DFT results

Calculations on As$_{2}$BeCa [I4/mmm] with DFT (r2SCAN) yield a formation energy of -0.77 eV per atom.
Calculations on B$_{2}$Hf$_{4}$N$_{3}$ [P$\bar{3}$m1] with DFT (r2SCAN) yield a formation energy of -1.60 eV per atom.
With DFT (r2SCAN), we obtain for As$_{2}$BeCa$_{2}$ [Ibam] a formation energy of -1.13 eV per atom.
Calculations on B$_{4}$C$_{2}$ThY [Pmm2] with DFT-PBEsol yield a formation energy of -0.51 eV per atom.
Calculations on Cu3PdTaTe4 [P-43m] with r2SCAN+rVV10 yield a formation energy of -0.16 eV per atom.
With r2SCAN+rVV10, we obtain for BiC$_{2}$O$_{3}$ [C2/m] a formation energy of -0.90 eV per atom.
Calculations on AlAuSe$_{4}$Si [I$\bar{4}$] with DFT (r2SCAN) yield a formation energy of -0.54 eV per atom.
Calculations on Cl$_{2}$Cr$_{2}$Se [P6$_{3}$/mmc] with r2SCAN+rVV10 yield a formation energy of -1.13 eV per atom.
Calculations on C15 CaPt2 [Fd-3m] with DFT (r2SCAN) yield a formation energy of -1.02 eV per atom.
Calculations on ordered KMg$_{0.5}$Hg$_{3.5}$ [P4/mbm] with DFT (r2SCAN) yield a formation energy of -0.19 eV per atom.
With DFT (r2SCAN), we obtain for Ba$_{4}$O$_{12}$Ta$_{2}$TiZn [P4/mmm] a formation energy of -3.17 eV per atom.
With DFT (r2SCAN), we obtain for NbZn$_{3}$Zr$_{4}$ [Im$\bar{3}$m] a formation energy of -0.20 eV per atom.
Calculations on lanthanum fluoride selenide (LaSeF) [P6$_{3}$/mmc] with DFT (r2SCAN) yield a formation energy of -3.35 eV per atom.
Calculations on O$_{2}$SbSc$_{2}$ [I4/mmm] with r2SCAN+rVV10 yield a formation energy of -2.85 eV per atom.
With DFT (r2SCAN), we obtain for Al$_{2}$Cu$_{4}$Pt [C2/m] a formation energy of -0.37 eV per atom.
With DFT (r2SCAN), we obtain for pyrochlore bismuth iridate a formation energy of -1.11 eV per atom.